| Compound | Symmetry | Case | Theory | Remark | Result |
|---|---|---|---|---|---|
| isolated Cu adatom at the A step of stepped Ag(111) (square microfacet) | - | - | RPBE | - | adsorption energy difference between the foot of the step and the terrace (step minus terrace, negative if the step is favored) -0.453 eV |
| quartz (SiO2) | #154 | defect pair of an Al-for-Si substitution and a Ga-for-Si substitution, charge -1, spin 1/2, about C1 symmetry | r2SCAN on HSE06 geometries | - | total spin-up minus spin-down population of the Al atoms -0.01 electrons; total spin-up minus spin-down population of the Ga atoms -0.01 electrons; total spin-up minus spin-down population of the O atoms 1.01 electrons; total spin-up minus spin-down population of the Si atoms 0.00 electrons |
| lone Sb ad-atom on Ti(0001) | - | - | transition-state theory on r2SCAN+rVV10 with PBEsol's prefactor | this method missed its lab check on barriers | surface-diffusion hop rate per path, lowest-barrier direction, 25 °C 4e+10 s⁻¹; surface-diffusion hop rate per path, lowest-barrier direction, 100 °C 8.8e+10 s⁻¹ |
| interstitial H in amorphous In-Zn oxide (In:Zn = 2:1) | - | 168-atom sample no. 4 | r2SCAN + transition-state theory | a learned potential made the glass; the activation energy is too high, to judge by measurements | defect diffusivity at 100 °C in charge state +1, as log10(D in cm²/s) -18.4; defect diffusivity at 200 °C in charge state +1, as log10(D in cm²/s) -14.9; defect diffusivity at 300 °C in charge state +1, as log10(D in cm²/s) -12.6; defect diffusivity at 400 °C in charge state +1, as log10(D in cm²/s) -11.0 |
| Sn adatom at a close-packed W(110) step | - | - | transition-state theory on RPBE with r2SCAN+rVV10's prefactor | the same calculation in r2SCAN+rVV10 missed its lab check on barriers | single-path rate of terrace migration by hopping at 25 °C 380000 s⁻¹; single-path rate of terrace migration by hopping at 100 °C 8.6e+06 s⁻¹; single-path rate of terrace migration by hopping at 250 °C 3e+08 s⁻¹; single-path rate of terrace migration by hopping at 400 °C 2.2e+09 s⁻¹ |
| triclinic ordered GeSe0.25S0.75 | #2 | Bi-for-S substitution, an ordered alloy, on the 2i site with 3 Ge neighbours at a mean 2.43 Å | DD-RSH-CAM | may be too deep; a charge may not be stable; this method missed its lab check on levels | free-to-bound emission linewidth at 300 K (electron capture in charge state 0) 0.25 eV |
| Si2N2O layer on the (001) surface of silicon | - | Si atom (bonded to 3 N at 1.64 to 1.85 Å and 1 O at 1.66 Å; 0.0 Å from the defect's centre; 3.6 Å into the amorphous Si2N2O from the interface) at a Si dangling bond (backed by two N and one O) (charge +1; 3.6 Å into the amorphous Si2N2O from the interface) in a stack | r2SCAN ΔSCF on HSE06 geometries | atoms' shifts narrowly missed their lab check; one small model of the interface; the frozen core made Si's shifts 12% too large in test molecules; includes this model's interface dipole | ΔE_B(Si 2p) referenced to the mean E_B inside the Si without the defect 4.04 eV |
| Cu | Fm-3m | solute Bi on the (100) surface, unreconstructed, with the step along [011], on the vicinal (9 -1 1) surface with terraces 11.4 Å wide, one Bi per 7.6 Å of step, with Bi in place of a top-layer Cu atom in the terrace's middle | DFT-PBEsol | - | height relative to the unrelaxed terrace 0.78 Å; shortest Bi-Cu interatomic distance 2.70 Å |
| HF attack in aqueous solution that breaks the Si–Si bond of SiH2-Si on a (100)-type edge of a ten-atom silicon cage passivated with hydrogen | - | 3 further explicit waters, etchant at 1 mol/L, associative path | ωB97M-V/C-PCM//B3LYP-D4 | this method missed its lab check; the change with temperature is unreliable; rough, as its top isn't a saddle | log10 of the Eyring rate constant per bond (s⁻¹) at 80 °C and 1 M etchant -5.8 |
| a-InGaZnO (In:Ga:Zn = 2:3:1) | - | Ga atom (with a share of the trapped electrons; neighbours O at 1.84, 1.88 and 1.89 Å; nearest metal In at 2.63 Å; 4.05 Å from the defect) at interstitial H (charge -1; as a hydroxyl; nearest metals Zn at 2.3 Å, Zn at 2.4 Å, Ga at 2.5 Å, Ga at 2.6 Å and Zn at 2.7 Å) | HSE06 ΔSCF on r2SCAN geometries | not checked against measurements; a learned potential made the glass; metals trap two of the electrons, and in HSE06 such forms are almost never as stable as charge +1; without the cell's charged background, about 0.2 eV higher per unit of positive charge | core-electron binding energy shift ΔCEBE of Ga 2p from the Ga mean in the defect-free film -0.56 eV |
| diamond cubic Si | - | defect pair of a substitutional Pt impurity and interstitial H, in its lowest form at each charge | DFT-HSE06 | - | relaxation volume in charge state 0 1.1 Å³; lowest (most negative or least positive) strain derivative of the formation energy among defect orientations, (001) biaxial tension, q = 0 -20 meV/%; upper bound over defect orientations of the formation energy change per unit tensile biaxial strain in the (001) plane, defect charge 0 -3 meV/%; rate of change of the formation energy with uniaxial-stress tensile strain along [110], q = 0, lowest value over orientations -40 meV/%; strain derivative of the defect formation energy for uniaxial stress along [110] (tensile strain positive), charge state 0, maximum over defect orientations 37 meV/% |
| the reaction [CH3][N]1[SiH]2[N]([CH3])[C]12[CH3]* → cyclo[C(CH3)N(CH3)SiHN(CH3)]* on Ni(111) | - | - | harmonic transition-state theory on rev-vdW-DF2 | this method missed its lab check on barriers; it probably has a faster way to split; further bonds break past the saddle | decadic logarithm of the forward rate coefficient in s⁻¹ at 200 °C 4.1; decadic logarithm of the forward rate coefficient in s⁻¹ at 300 °C 5.3; decadic logarithm of the forward rate coefficient in s⁻¹ at 400 °C 6.1; log₁₀ of the surface reaction probability per collision from the gas phase at 300 °C 0.0 |